Simulation summary

We ran r2SCAN+rVV10 on Tl₃Sc₃NpSe₈ (R3̄m) and found that its electron effective mass in the ab plane is 2.9 m₀ and its electron effective mass along the c axis is 37 m₀.
When MgCd2S3 (Imm2) is calculated with HSE06, the calculated band gap Eg is 2.8 eV.
We ran r2SCAN on Y₃Cu₂Ag₄ (C2/m) and found that its C46 is 0.1 GPa.
We ran r2SCAN+rVV10 on C4H10BaN8O6 (P-1) and found that its average Bader volume per Ba atom is 23.7 Å3, its average Bader volume per C atom is 6.7 Å3, its average Bader volume per O atom is 17.2 Å3, its average Bader volume per N atom is 12.6 Å3 and its average Bader volume per H atom is 2.8 Å3.
When Li₅CrBr₄Cl₄ (Cmmm) is calculated with r2SCAN+U, the asymptotic Curie temperature is -3.4 K.
When BaB2S6 (Cmce) is calculated with r2SCAN, the number of electrons in occupied 5p states per Ba atom is 6.0, the occupied Ba 5p band centre relative to the VBM is -12.50 eV, the number of electrons in occupied 2p states per B atom is 2.3, the number of electrons in occupied 3p states per S atom is 4.4 and the occupied S 3p band centre relative to the VBM is -3.08 eV.
We ran r2SCAN on Y2PdAu (P4/mmm) and found that its ratio of absorption cross-section to particle volume for a small sphere suspended in water at wavelengths of 400 to 700 nm is 33 μm²/μm³ and its ratio of absorption cross-section to particle volume for a small sphere suspended in water at wavelengths of 700 to 1350 nm is 7.7 μm²/μm³.
When MgSbS₂I (C2/m) is calculated with r2SCAN, the Eg (r2SCAN, no SOC) is 1.59 eV.
When TbWO4Br (P-1) is calculated with r2SCAN shifted to the HSE06 gap, the zero-frequency electronic refractive index is 1.95, the optical dielectric constant is 3.81, the refractive index n (λ = 589 nm) is 2.00, the birefringence in the long-wavelength limit is 0.109, the double refraction for 589 nm light is 0.119 and the Vd is 31.
When Ba2AuGa (R3m) is calculated with r2SCAN+rVV10, the average partial charge on barium by Bader partitioning is 0.87 e, the average partial charge on gold by Bader partitioning is -1.30 e and the average partial charge on gallium by Bader partitioning is -0.44 e.
We ran r2SCAN+rVV10 on Ba₄SnS₅ (I4) and found that its electron effective mass m* is 0.49 m₀.
When NdPt₃B (P4mm) is calculated with r2SCAN, the C11 is 262 GPa, the C12 is 159 GPa, the C13 is 142 GPa, the C33 is 263 GPa, the C44 is 56.6 GPa and the C66 is 116 GPa.
We ran r2SCAN on IrCuZn (P3m1) and found that its hyperbolic bandwidth is 0.00 eV and its avg. Im ε_inter for λ from 800 to 2500 nm is 26.
We ran r2SCAN on Hf₃Ni₄Ge₂Si₂ (Immm) and found that its N(EF) with SOC is 0.22 per eV per atom.
When LaY₄ (I4/m) is calculated with r2SCAN, the real part ε1 of the complex permittivity for 633 nm light is -5.4 and the imaginary part of the dielectric function at 633 nm is 17.
We ran r2SCAN on La2HfO5 (Pnma) and found that its EFG Vzz (Hf) is 15.5 ×10²¹ V/m², its Hf-site field-gradient asymmetry parameter is 0.50, its Hf quadrupolar coupling magnitude is 1262 MHz and its maximum hafnium nuclear quadrupole resonance (NQR) frequency is 263 MHz.